crystal	symmetry	case	functional	mean lattice thermal conductivity at 300 K by the Boltzmann equation in r2SCAN [W/(m K)]	lattice thermal conductivity in its worst direction at 300 K by the Boltzmann equation in r2SCAN [W/(m K)]	ratio of the best direction's lattice thermal conductivity to the worst's at 300 K by the Boltzmann equation in r2SCAN	mean width of the phonons, as a share of their frequency, at 300 K by the Boltzmann equation in r2SCAN [%]	share of the lattice thermal conductivity that is tunnelling between modes at 300 K by the Boltzmann equation in r2SCAN [%]
TlCuHfTe3	P21/m	temperature: 300	Boltzmann equation in r²SCAN+rVV10	0.53	0.24	3.52	4.40	20.12